First-principles data

gas-phase dissociation IrCp(CO)⁻ → Ir(CO) + Cp⁻ / ωB97M-V//ωB97X-D3(BJ) (remark: not checked against measurements) / fragmentation energy at 0 K: 2.92 eV
gas-phase dissociative ionization e⁻ + Ta(NEt2)3 → Ta(NEt2)2 + NEt2⁺ (rearranged) + 2 e⁻ / PBE0-D3(BJ)//ωB97X-D3(BJ) (remark: not checked against measurements) / reaction threshold energy from thermochemistry at 0 K: 8.69 eV
a Si vacancy near the interface of SiO2 on the polar faces of 4H-SiC, 0.7 Å into the 4H-SiC from interface 1, the Si face, (0001), of 4H-SiC against SiO2, at a site bonded to 3 C + 1 O / DFT-HSE06 (remark: one site in one model) / total spin magnetisation in charge state -4: 0.00 Bohr magnetons / closest C–C distance across the vacancy at charge -4: 3.30 Å
loss of one F atom from adsorbed AlClF to the Al/Ir-terminated IrAl(110) surface, leaving AlCl* and F* / harmonic transition-state theory on rev-vdW-DF2 (remark: this method missed its lab check on barriers) / log10 of the forward rate coefficient in s⁻¹ at 200 °C: 2.3 / log10 of the forward rate coefficient in s⁻¹ at 300 °C: 4.2 / log10 of the forward rate coefficient in s⁻¹ at 400 °C: 5.5 / log10 of the reverse rate coefficient in s⁻¹ per surface site at 300 °C, for unit coverages of the reacting species: 10.8
the reaction Al(CH3CH(CH3)O)I* → AlI* + CH3CH(CH3)O* on Al-terminated Al3Ti(110) / harmonic transition-state theory on RPBE//rev-vdW-DF2 (remark: the saddle has no imaginary mode on a rigid slab) / log10 of the forward rate coefficient in s⁻¹ at 200 °C: 3.6 / log10 of the forward rate coefficient in s⁻¹ at 300 °C: 5.2 / log10 of the forward rate coefficient in s⁻¹ at 400 °C: 6.3 / log10 of the reverse rate coefficient in s⁻¹ per surface site at 300 °C, for unit coverages of the reacting species: 8.5
polar orthorhombic (Pca21) Hf0.5Zr0.5O2 with Mg on 6.25% of the cation sites and compensating vacancies on 3.12% of the O sites, (111) film at +2% biaxial strain, one quasi-random Hf15Zr15Mg2O62 cell / DFT-PBEsol (remark: not checked against measurements) / direction-averaged clamped-strain static permittivity: 27.5 / out-of-plane static relative permittivity of the film, strain-clamped: 27.2 / one third of the trace of the optical dielectric tensor: 5.16 / ε$_{11}$^S (static, a = long axis): 23.0 / clamped static relative permittivity along b: 29.0 / clamped static relative permittivity along the polar axis c: 30.6
a-Al$_{2}$O$_{3}$/1L-WSe$_{2}$ heterostructure, O atom (bonded to 2 H at 0.96 to 1.01 Å and 1 Al at 1.91 Å; 0.9 Å into the amorphous Al2O3 from the interface) in a stack / PBEsol ΔSCF on HSE06+D3(BJ) geometries (remark: atoms' shifts narrowly missed their lab check; one small model of the interface) / ΔBE(O 1s) vs. the amorphous Al$_{2}$O$_{3}$ interior mean: 1.98 eV / O 1s XPS shift (initial-state part, referenced to the average peak position inside the amorphous Al$_{2}$O$_{3}$ film): 1.64 eV / final-state contribution to the O 1s core-level shift relative to the mean line inside the amorphous Al$_{2}$O$_{3}$: 0.34 eV
Cl at the Σ3 (111)[1-10] symmetric tilt grain boundary (coherent twin) in fcc Cu, substituting for Cu, 6.02 solute atoms per nm² / DFT-r2SCAN (remark: the solute's site lies off the boundary plane; the solute changed the boundary's structure; the solute may have parted the grains) / minimum Cl-Cu internuclear distance: 2.28 Å / net atomic charge of the Cl solute from Bader analysis: -0.60 e / normal expansion relative to the clean grain boundary: 2.18 Å